Simulation summary

formula  space group  method  result
monoclinic Co₅Ni  Cm  r2SCAN meta-GGA  net magnetization 1.77 T; spin polarization at the Fermi level -68 %
tetragonal La₃YIn₁₂  P4/mmm  r2SCAN meta-GGA  number of electrons in occupied 5s states per In atom 1.1; DOS-weighted average of E − EF over occupied In 5s states -5.17 eV; number of electrons in occupied 5p states per In atom 1.8; DOS-weighted average of E − EF over occupied In 5p states -2.61 eV
RhTi2Te4  C2/m  r2SCAN meta-GGA  worst-axis resistivity scaling figure of merit ρ0 × λ 75.5 ×10⁻¹⁶ Ω m²
tetragonal LuMnF₆  I4/mmm  HSE06 hybrid DFT  theoretical energy gap 3.2 eV
monoclinic Tl₂USnTe₄  P2/m  r²SCAN+rVV10  average partial charge on thallium by Bader partitioning 0.47 e; average partial charge on uranium by Bader partitioning 1.74 e; average partial charge on tin by Bader partitioning 0.74 e; average partial charge on tellurium by Bader partitioning -0.85 e
monoclinic CrPSeS₃  C2/m  r²SCAN+rVV10  principal EFG component Vzz at the Cr site -3.06 ×10²¹ V/m²; chromium electric field gradient (EFG) asymmetry parameter 0.13; Cr quadrupolar coupling constant CQ (absolute value) 11.1 MHz; highest nuclear quadrupole resonance frequency of chromium 5.57 MHz; principal EFG component Vzz at the P site 2.41 ×10²¹ V/m²; phosphorus electric field gradient (EFG) asymmetry parameter 0.96
tetragonal FeNi₃Zn₂  P4/mmm  r2SCAN meta-GGA  DOS at the Fermi level 0.54 per eV per atom
tetragonal Mn₆AlSi  P4/mmm  r2SCAN meta-GGA  absorption cross section per particle volume (C_abs/V) for a small sphere immersed in water, 400 to 700 nm 12 μm²/μm³; absorption cross section per particle volume (C_abs/V) for a small sphere immersed in water, 700 to 1350 nm 5.1 μm²/μm³
tetragonal Ba₂Au₄ZnSn₃  P4̄m2  r2SCAN meta-GGA  absorption cross section per particle volume (C_abs/V) for a small sphere immersed in water, 400 to 700 nm 21 μm²/μm³; absorption cross section per particle volume (C_abs/V) for a small sphere immersed in water, 700 to 1350 nm 6.3 μm²/μm³
orthorhombic CaYAgSe₃  Cmcm  r2SCAN meta-GGA  effective hole mass along the crystallographic c axis 0.36 m₀; effective mass of holes in the a direction 1.4 m₀; hole effective mass along the b axis 1.9 m₀
orthorhombic YSc₂Se  Cmcm  r2SCAN meta-GGA  44 component of the elastic stiffness tensor in Voigt notation 37.8 GPa; 55 component of the elastic stiffness tensor in Voigt notation 67.9 GPa; 66 component of the elastic stiffness tensor in Voigt notation 55.6 GPa
tetragonal MoNiRhPt  I4̄m2  r2SCAN meta-GGA  formation energy from the elements -0.2 eV per atom